Q: What does DD-r2SCAN give for Y on Zr's site in ZrSiO4 (space group I41/amd) (in its lowest form at each charge) (remark: the supercell may bias an open shell's anisotropy; not checked against measurements)?
A: The slope of the formation energy with tensile biaxial strain in the (001) plane (charge 0) is -148 meV/%, the slope of the formation energy with tensile strain under uniaxial stress along [100] (charge 0, minimum over orientations) is -75 meV/% and the slope of the formation energy with tensile strain under uniaxial stress along [100] (charge 0, maximum over orientations) is -66 meV/%.

Q: What does ωB97M-V/SMD//B3LYP-D4 with no outer waters give for aqueous [Fe(C2H3N3)(H2O)5]³⁺ (octahedral, sextet, ligand bound by 1 ring N, protonated at ring N; ligand, in any protonation state: 1,2,3-triazole)?
A: The intrinsic atomic orbital charge on Fe is 2.00 e, the intrinsic atomic orbital charge on the 1,2,3-triazole ligand is 0.23 e, the mean intrinsic atomic orbital charge per water ligand is 0.15 e, the intrinsic atomic orbital charge on the most positive H is 0.462 e and the spin population on Fe is 4.40.